TiGe₂/CdSe(0001̄) interface | r²SCAN with HSE06 band edges (remark: this method failed a lab check: a barrier's change between two contacts on one III–V crystal; this method failed a lab check: a barrier's change between two nitrides or other such compounds on Si or Ge) | n-type SBH 0.312 eV | p-type SBH 1.10 eV
MgO(100) on Hf₂N₂S(0001) | r²SCAN+rVV10 | work of interfacial separation 1.20 J/m² | shortest interatomic distance across the interface 2.17 Å | interfacial dipole energy -1.85 eV
P-6m2 TaN(10-10) on R32 Ni3Se2(10-11) | r²SCAN+rVV10 | work of interfacial separation 1.18 J/m² | shortest interatomic distance across the interface 2.01 Å | contact potential across the interface 0.735 eV
Na₂HgO₂(110) on CuGaSe₂(110) | r²SCAN+rVV10 | work of interfacial separation 0.627 J/m² | shortest interatomic distance across the interface 1.87 Å | interfacial dipole energy -2.09 eV
Fe(110)/ZnO(101̄0) (wurtzite structure) | r²SCAN+rVV10 (remark: this method failed a lab check: a work of adhesion's change between two substrates) | work of separation (WoS) 2.15 J/m² | effective work of adhesion min(W_sep, 2γ_metal) 2.15 J/m² | wetting angle θ 104 °
NbSb₂(001) on MgSiAs₂(110) | r²SCAN+rVV10 (remark: this method failed a lab check: work of separation) | work of interfacial separation 1.84 J/m²
interface of InₓAl₁₋ₓP (x = 0.875) with AlₓGa₁₋ₓAs (x = 0.375) grown on GaAs(001) | HSE06 with spin–orbit coupling | CBM of Al₀.₃₇₅Ga₀.₆₂₅As relative to In₀.₈₇₅Al₀.₁₂₅P 0.308 eV | VBM of In₀.₈₇₅Al₀.₁₂₅P relative to Al₀.₃₇₅Ga₀.₆₂₅As -0.211 eV | calculated band gap of In₀.₈₇₅Al₀.₁₂₅P 1.72 eV | calculated band gap of Al₀.₃₇₅Ga₀.₆₂₅As 1.81 eV
cubic HfO₂(111)/Pb₃O₄(110) heterostructure | r²SCAN+rVV10 with HSE06 band edges | VBM of HfO₂ relative to Pb₃O₄ -1.26 eV | CBM of HfO₂ relative to Pb₃O₄ 2.43 eV